crystal  space group  functional  remark  result  experimental value
Cs3Nb2Cl9  P63/mmc  r²SCAN+rVV10  the magnetic order is undecided  largest atom-resolved magnetic moment 0.55 μB  -
COS  R3m  r²SCAN+rVV10  -  crystal density 1.64 g/cm³; energy relative to the most stable decomposition products 162 meV atom⁻¹; cohesive energy per atom 5.07 eV atom⁻¹  -
BaAlO2I  C2221  r²SCAN+rVV10  -  crystal density 4.94 g/cm³; energy relative to the most stable decomposition products 115 meV atom⁻¹; cohesive energy per atom 5.49 eV atom⁻¹  -
I5OPS  No. 1  r²SCAN+D4  -  volume 37.6 Å³ per atom  -
BrH3LiN  No. 11  r²SCAN+rVV10  -  net spin moment 0.00 μB/atom  -
Br2CdCl2Cs2  No. 11  HSE06  -  calculated E_gap 5.01 eV  -
BrCuSe3Y2  No. 156  r²SCAN+rVV10  -  crystal density 5.12 g/cm³; energy relative to the most stable decomposition products 67 meV atom⁻¹; cohesive energy per atom 4.88 eV atom⁻¹  -
Ir2V  No. 62  r2SCAN  -  ΔH_f -0.51 eV atom⁻¹  -
RbClO4  P42/nmc  r2SCAN  -  crystal density 2.93 g/cm³; energy relative to the most stable decomposition products 49 meV atom⁻¹; cohesive energy per atom 2.92 eV atom⁻¹  RbClO4 (Pnma): density 3.01 g/cm³
BaLiPt3Sr  No. 160  isotropic Eliashberg theory in PBEsol  -  superconducting T_c within the isotropic approximation to Eliashberg theory 0.3 K  -
Br2Pt2Se  No. 141  r²SCAN+rVV10  -  ΔH_f -0.19 eV atom⁻¹  -
FeGeMn  No. 129  r2SCAN  -  crystal density 7.50 g/cm³; energy relative to the most stable decomposition products 25 meV atom⁻¹; cohesive energy per atom 4.06 eV atom⁻¹; total DOS at the Fermi energy 0.51 per eV per atom  -